Simulation summary

calcium difluoride in Fm-3m, cubic, As incorporated on the F sublattice by r2SCAN meta-GGA => off-center displacement of As (charge state +4) 2.12 Å